Calculated properties

| formula | case | method | remark | log10 of the uptake rate on H-terminated SiGe over that on SiO2 (400 °C) |
|---|---|---|---|---|
| Si0.5Ge0.5(100)-(2×1), with one H on each dimer atom versus amorphous SiO2 with 4.1 OH per nm² | initial uptake of PCl3 with no inhibitor, precursor at 10 Pa | transition-state theory on HSE06-D3(BJ)//r2SCAN+rVV10 (no better than guessing on published processes) | r2SCAN+rVV10 missed its lab check on sticking probabilities; first steps on ideal surfaces, not a film's selectivity; one patch of a glass that a learned potential made; the slab has a lower form; this approach missed its lab check on selectivity; uptake on H-terminated SiGe may be too low | -0.4 |